1. zinc-blende gallium antimonide, +1.2% shear strain between [001] and [110]: HSE calculated smallest direct gap 0.771 eV [experiment: unstrained GaSb (F-43m): band gap 0.67 eV (direct)]
2. zirconium germanate (ZrGeO$_{4}$) (Cmmm): mTASK calculated smallest direct gap 2.905 eV
3. Na$_{2}$BiOF$_{5}$ (I4mm): HSE calculated smallest direct gap 3.804 eV
4. ordered TiSi$_{0.5}$Ge$_{0.5}$O$_{4}$ (I-4m2), on the lattice of Hf2SiGeO8: r2SCAN+D3(BJ)-ATM calculated smallest direct gap 2.609 eV
5. ordered Ga$_{0.2}$In$_{0.8}$P$_{0.4}$As$_{0.6}$ (Imm2), +3% biaxial strain in the (001) plane, other dimensions held: r²SCAN calculated smallest direct gap 0.175 eV
6. tin sesquioxide (Sn$_{2}$O$_{3}$) (P2$_{1}$/c), -2.25% biaxial strain in the (001) plane, other dimensions held: MS0 calculated smallest direct gap 1.673 eV
7. ordered GaP$_{0.8}$Sb$_{0.2}$ (R3m): HSE calculated smallest direct gap 0.590 eV
8. GaAl$_{2}$PAs$_{2}$ (P3m1), +1.2% biaxial strain in the (0001) plane: r²SCAN calculated smallest direct gap 1.720 eV
9. ordered MgHf$_{0.5}$Zr$_{0.5}$N$_{2}$ (P2/m), +2.4% biaxial strain in the (010) plane: DSH calculated smallest direct gap 2.207 eV
10. ordered Sc$_{0.5}$In$_{0.25}$Ga$_{0.25}$N (P4mm): evGW0@r2SCAN calculated smallest direct gap 1.792 eV
11. BaO$_{3}$ (Aea2), at 10 GPa: PBE0+SOC calculated smallest direct gap 5.893 eV
12. rhombohedral BaBiO3 (R-3), +0.8% uniaxial strain along [0001]: r²SCAN calculated smallest direct gap 1.313 eV